We ran DFT-r2SCAN on the interstitially N-doped (111) twin boundary in MnP-type NiSi (solute coverage 0.88 atoms/nm²) and found that its shortest N-Si distance is 1.82 Å, its shortest N-Ni distance is 2.01 Å and its expansion normal to the boundary, relative to the clean one is 0.02 Å.